First-principles data

Formula	Symmetry	Case	Functional	Theoretical bandgap energy [eV]
ordered Mg₀.₄Hg₀.₆Se₀.₂Te₀.₈	R3m	-	HSE06	0.45
RbAgH₂Cl₄	I222	-	MN12-SX	4.19
Sr₄OSe₃	P4/mmm	-	DSH	3.46
WMo₂Cr	F4̄3m	(001) plane strained biaxially by -1.5%	HSE06	0.00
La₃SbBiAs	C2/c	at 1 GPa	optB88-vdW	0.00
YLuV₂Se₈	I4̄	(001) plane strained biaxially by +1.5%	r2SCAN+SOC	0.29
Ni₄Cu₃	R3	at the lattice parameters of Pt₄Cu₃	PBEsol	0.00
ZrV₄W	F4̄3m	at 6 GPa	PBEsol+DMFT	0.00